Formula	Symmetry	Theory	Result
La₃Se₂S	P3̄m1, trigonal	r2SCAN+rVV10	mean interband ε″ (800–2500 nm) 5.6
La₃Cu₂Ga	Cmmm, orthorhombic	r²SCAN	L* value 80; CIE a* 0.00; CIELAB yellow-blue coordinate b* 5; C* (CIELAB color) 5